Task: estimate the r2SCAN+rVV10 result for MoO2Cl2 adsorbed on a full inhibitor layer of chlorotrimethylsilane (bound by SiMe3Cl + H* → SiC3H9* + HCl; 2.7 per nm²), less one molecule per cell, on OH-terminated amorphous Al$_{2}$O$_{3}$ (7.2 OH nm⁻²) (lateral cell area: 1.11 nm²) (remark: not checked against measurements; one patch of a glass that a learned potential made; the slab has a lower form).
Answer: molecular adsorption energy, E(surface + molecule) − E(surface) − E(molecule) -1.19 eV

Q: What does r2SCAN+rVV10 give for a free-standing (110) film of 8 cation layers cut from polar orthorhombic (Pca21) ZrO2 (polar axis c, at -3% biaxial strain, bare) (remark: not checked against measurements; it may have no barrier to the lower form; only metastable)?
A: The ratio of mid-film to bulk polar displacement along the bulk polar direction is 67 %, the magnitude of the in-plane cation–anion polar displacement at the film center is 0.223 Å and the mid-film cation–anion polar displacement (out-of-plane magnitude) is 0.005 Å.

Task: estimate the r2SCAN ΔSCF on r2SCAN+rVV10 geometries result for the bare Ni(111) surface (remark: its calibration, in a metal, may not carry over).
Answer: bulk Ni 2p3/2 core-level BE (interior component, zero at the Fermi level, one-line calibration to experiment) 852.14 eV

Q: What does DFT-HSE06 give for V_O near the a-HfO$_{2}$/a-InGa$_{3}$Zn$_{2}$O$_{8}$ interface (distance to interface 2 = 3.0 Å, in a-HfO$_{2}$, Hf coordination number 3) (remark: one site in one model; shallow levels aren't counted; a lower structure may be missing)?
A: The charge state stable throughout the band gap of amorphous InGa$_{3}$Zn$_{2}$O$_{8}$ is 2 e.

Task: estimate the rev-vdW-DF2 result for cyclo[CH2CH2CH2CH2CH2] adsorbed on Si-terminated ZrSi2(021) (axes c < a < b) (remark: this method missed its lab check on binding energies).
Answer: harmonic Gibbs free energy of adsorption at 10 Pa and 200 °C 0.75 eV, harmonic Gibbs free energy of adsorption at 10 Pa and 300 °C 0.98 eV and harmonic Gibbs free energy of adsorption at 10 Pa and 400 °C 1.21 eV

Q: What does r2SCAN+rVV10//rev-vdW-DF2 give for the reaction Al(CH3)3F* → Al(CH3)2F* + CH3* on Rh(111) (remark: the same calculation in rev-vdW-DF2 missed its lab check; a bond is so stretched that an adsorbate may be little more than its pieces; a pose with a barely broken bond is lower; the path may not begin at the reactant's pose; DFT didn't follow the whole path; the slab's lower magnetic state isn't used)?
A: The energy barrier for the surface reaction from the adsorbed initial state is 0.00 eV.

Q: What does DD-PBE0 on HSE06 geometries give for Cu at the Si position (Cu$_\text{Si}$) in quartz (silicon(IV) oxide) (space group P3$_{2}$21) (charge +1, spin 2, about C2 symmetry, nucleus: Cu with 4 O at 1.74 to 1.99 Å, part of the defect and with the most spin) (remark: not checked against measurements; a lower, rearranged state exists)?
A: The copper-63 quadrupolar coupling constant is -105 MHz.

Q: What does r2SCAN + SOC + Boltzmann transport with a constant mean free path give for Re$_{2}$SbO$_{6}$ (space group C2/c) (r2SCAN-optimized geometry with lattice parameters b < c < a) (remark: not checked against measurements)?
A: The three-axis-averaged transverse orbital Δρ/ρ(0) at Bℓ = 100 T nm (ℓ the mean free path) is 1.1 %, the three-axis-averaged transverse orbital Δρ/ρ(0) at Bℓ = 1000 T nm (ℓ the mean free path) is 43 %, the longitudinal orbital MR (three-axis average, field × mean free path = 100 T nm) is 0.46 % and the longitudinal orbital MR (three-axis average, field × mean free path = 1000 T nm) is 12 %.